compound; symmetry; case; method; remark; result
amorphous In-Ga-Zn oxide (In:Ga:Zn = 5:1:6); -; "Zn atom (neighbours O at 1.89, 1.91, 1.96 and 2.13 Å; nearest metal Zn at 2.74 Å; 2.26 Å from the defect) at interstitial H (charge +1; as a hydroxyl; nearest metals Zn at 2.2 Å, Zn at 2.3 Å, Zn at 2.4 Å, In at 2.8 Å and In at 2.9 Å)"; HSE06 ΔSCF on r2SCAN geometries; "not checked against measurements; a learned potential made the glass; without the cell's charged background, about 0.2 eV higher per unit of positive charge"; Zn 2p XPS binding energy shift vs. the mean over Zn atoms in the defect-free film 0.14 eV
diffusion of the O vacancy along the (-101) twin boundary in monoclinic HfO2; -; charge +2; DFT-PBEsol; "not checked against measurements; no finite-size charge correction"; "E_m along [010] 1.68 eV; E_m along [-10-1] 1.28 eV; lowest activation energy for migration along the boundary minus that in the bulk 0.51 eV"
InGaZnO4; P2/m; Os-for-Ga substitution, ordered-cation model, N↑ − N↓ equivalent to 1 μB at q = +2 and 0 μB at q = +1; HISS + one-dimensional multiphonon theory with HSE06 coupling; "the spin is unsure; other routes probably dominate; such values missed their lab check badly, and real capture can be far faster"; electron capture cross section by direct multiphonon emission at room temperature for the defect in charge state +2 7.6e-18 cm²
gaseous MoOF2; -; 10 Pa mixed with 100 Pa of N2; unimolecular rate theory on PBE0-D3(BJ); the same calculation in ωB97M-V missed its lab check on main-group rates; "log10(k_max / s⁻¹) for total one-step unimolecular decomposition at 100 °C, with k_max an upper bound -59.4; log10(k_max / s⁻¹) for total one-step unimolecular decomposition at 200 °C, with k_max an upper bound -44.1; log10(k_max / s⁻¹) for total one-step unimolecular decomposition at 300 °C, with k_max an upper bound -34.2; log10(k_max / s⁻¹) for total one-step unimolecular decomposition at 400 °C, with k_max an upper bound -27.3"
Si(100)-(2×1), with one F on each dimer atom; -; etch step (*Si)2(*SiF)Si• + CHF3(g) → (*Si)2(*SiF)SiF + CHF2(g) (the dangling bond taking F from CHF3), 1.18 nm² cell; rev-vdW-DF2//r2SCAN+rVV10; not checked against measurements; "adsorption energy before reaction (negative if bound) -0.25 eV; energy change of reaction, separated reactants to products after desorption -0.19 eV; reaction energy from the separated reactants to the adsorbed products, before desorption -0.43 eV; E_des(product) 0.24 eV"
aqueous-phase deprotonation step [Cu(OH)2(H2O)3] → [Cu(OH)3(H2O)]⁻ + H2O + H⁺; -; -; PBE0-D3(BJ)/SMD//B3LYP-D4 with no outer waters and a literature proton hydration energy; "the same calculation in ωB97M-V/SMD missed its lab check; the method's mean absolute error on like measurements is 4.1 log units"; acid ionization constant (pK_a) at 25 °C 11.7
bixbyite In2O3; Ia-3; interstitial O, charge +2, atom: In with 5 O at 2.06 to 2.20 Å, 4.3 Å from the defect; PBEsol ΔSCF on r2SCAN geometries; such values missed their lab check, which had only other elements; "In 3d binding energy shift with respect to the corresponding site in the pristine bulk 0.89 eV; In 3d core-level shift with respect to the site-averaged pristine bulk value 0.90 eV"
a-Al2O3 functionalized with OH at 7.2 groups/nm²; -; "N atom (in NH2; bonded to 2 H, and to O of the surface; accepting an H bond from O) of reacted NH (turned into NH2 (with H from the slab, on O)), at a coverage of 0.90/nm²"; r2SCAN ΔSCF on r2SCAN+rVV10 geometries; "not checked against measurements; one small patch, and a learned potential made the glass; the surface is metastable, as it has a lower form; other products may be lower"; "N 1s XPS peak shift in binding energy, referenced to N with 3 bonded H neighbours in NH3 vapour 0.45 eV; initial-state part of BE(N 1s) − BE(1s of N bonded to 3 H in NH3 gas) 2.21 eV; final-state relaxation contribution to the N 1s chemical shift from nitrogen bonded to 3 hydrogen atoms in the free NH3 molecule -1.76 eV"
CuCl2(001) slab; -; reaction Cu* + 2 Cl* + 2 NMe3(g) → Cu vacancy + CuCl2(NMe3)2(g) at a top Cu atom (originally bonded to 4 Cl), in-plane supercell area: 1.67 nm2; rev-vdW-DF2//r2SCAN+rVV10; "not checked against measurements; a lower magnetic state may exist; its electronic state is in doubt"; overall reaction energy, normalized per atom removed 0.76 eV
Ag on Ta's site in amorphous Ru50Ta50; -; mean over sites; PBEsol on r2SCAN geometries; "not checked against measurements; a learned potential made the glass; only 2 sites gave a value"; substitutional energy with respect to bulk silver and bulk tantalum 1.34 eV
gaseous SnF4(NMe3); -; name: tetrafluoro(trimethylamine)tin; ωB97M-V//ωB97X-D3(BJ); -; "Sn 5s character of the excess-electron orbital in the relaxed anion 41 %; F 2p character of the excess-electron orbital in the relaxed anion 26 %; Sn 5p character of the excess-electron orbital in the relaxed anion 17 %; N 2p character of the excess-electron orbital in the relaxed anion 5 %; weight of the relaxed anion's excess-electron orbital outside the span of the occupied free-atom shells 5 %; RMS orbital radius of the additional electron in the relaxed negative ion 1.9 Å"
gaseous MoMe(CO)2; -; name: dicarbonyl(methyl)molybdenum; ωB97X-D3(BJ); -; E_ZPE 1.383 eV